Simulation summary

- monoclinic AlScYN3 (C2/c): revPBE average electron effective mass 0.32 mₑ
- monoclinic PtSnS2Se2 (P2/m): GLLB-SC average electron effective mass 0.65 mₑ